Calculated properties

## clean (0001) facet of Ru, tetrakis(dimethylamido)hafnium adsorbed on a full inhibitor layer of C6H6 (bound by C6H6 → C6H6*; 2.5 per nm²), less one molecule per cell,, supercell area of 1.57 nm²
optB88-vdW//r2SCAN+rVV10 results
remark: not checked against measurements; the inhibitors move aside, over an unknown barrier
molecular adsorption energy (negative if bound): -0.96 eV

## OH-terminated amorphous HfO2 (6.7 OH nm⁻²), methylsilane adsorbed, supercell area of 1.19 nm²
optB88-vdW//r2SCAN+rVV10 results
remark: not checked against measurements; one patch of a glass that a learned potential made
molecular adsorption energy (negative if bound): -0.64 eV